Simulation summary

Compound	Space group	System	experiment	Method	Remark	Static relative permittivity
AgSc2AsSe2	I-4m2, No. 119	under uniaxial strain of +3% in the [100] direction, other dimensions fixed	-	r2SCAN meta-GGA	-	10.2
Ca4SeTe3	Cmmm, No. 65	-	-	DFT-LDA	doubtful	12.8
Si3Ge3N8	Cc, No. 9	-	-	DFT (PBEsol)	-	8.9
Cs2ZrBr3Cl3	P1, No. 1	-	-	DFT (PBEsol)	-	8.7
K3BAsP	Cc	-	-	r2SCAN meta-GGA	-	8.7
Mg4GeSe4S	Cm	-	-	DFT (PBEsol)	-	58.9
CaMg3H4As4	P2, No. 3	-	-	DFT (PBEsol)	doubtful	14.8
Cd3Nb2O8	C2/m, No. 12	-	-	r2SCAN meta-GGA	-	9.3
Ba3BPO3	P63/mmc, No. 194	-	-	DFT (PBEsol)	-	16.2
K2Li2MgZnTe4	Cm	-	-	DFT (PBEsol)	doubtful	9.2
YAgSe2	P-3m1, No. 164	-	-	DFT (PBEsol)	doubtful	24.0
K2TlInO4	P2/m, No. 10	-	-	r2SCAN+D3(BJ)-ATM	-	10.9
KRb3Pt2H4	P-4m2, No. 115	-0.8% [100] uniaxial strain	-	DFT (PBEsol)	-	7.2
AgGa4AlSe8	P-42m, No. 111	-	-	DFT (PBEsol)	doubtful	11.6
ScInN2	Pmmn, No. 59	-	-	DFT (PBEsol)	-	42.4
zinc-blende magnesium telluride	-	(001) plane strained biaxially by +2.4%, remaining dimensions unchanged	unstrained MgTe (β, wurtzite, P63mc): static permittivity 6.1	DFT (PBEsol)	-	8.3